r2SCAN meta-GGA run on GaInNi3Ge (P-6m2, No. 187) finished: density ρ = 8.14 g cm⁻³, energy above the lowest-energy combination of other phases = -16 meV atom⁻¹, atomisation energy per atom = 4.17 eV/atom, density of states at the Fermi level = 0.53 per eV per atom
r2SCAN meta-GGA run on ordered Hf0.5Ti0.5N (I41/amd, No. 141) finished: density ρ = 9.91 g cm⁻³, energy above the lowest-energy combination of other phases = 40 meV atom⁻¹, atomisation energy per atom = 7.07 eV/atom, density of states at the Fermi level = 0.38 per eV per atom
r2SCAN+rVV10 run on Pa2SrB2O8 (R-3m, No. 166) finished: density ρ = 8.47 g cm⁻³, energy above the lowest-energy combination of other phases = 200 meV atom⁻¹, atomisation energy per atom = 7.10 eV/atom
r2SCAN meta-GGA run on Al2LiO4H (R-3m, No. 166) finished: density ρ = 3.30 g cm⁻³, energy above the lowest-energy combination of other phases = 63 meV atom⁻¹, atomisation energy per atom = 5.48 eV/atom
DFT (PBEsol) run on TaTlO3 (Pm-3m, No. 221) finished: density ρ = 10.97 g cm⁻³, energy above the lowest-energy combination of other phases = 77 meV atom⁻¹
r2SCAN+rVV10 run on SnS (P213, No. 198) finished: density ρ = 4.62 g cm⁻³, energy above the lowest-energy combination of other phases = 122 meV atom⁻¹, atomisation energy per atom = 3.67 eV/atom [experimental value: SnS (Pnma): cohesive energy 682 kJ/mol, or 3.53 eV per atom (heats of formation); SnS (herzenbergite, Pnma): density 5.22 g/cm³]
r2SCAN meta-GGA run on WHfB4 (Pbam, No. 55), treated as non-magnetic finished: density ρ = 11.48 g cm⁻³, atomisation energy per atom = 7.04 eV/atom, density of states at the Fermi level = 0.314 per eV per atom
r2SCAN meta-GGA run on Al11Cu5Li16 (F-43m, No. 216) finished: density ρ = 2.58 g cm⁻³, energy above the lowest-energy combination of other phases = 46 meV atom⁻¹, atomisation energy per atom = 2.80 eV/atom, density of states at the Fermi level = 0.23 per eV per atom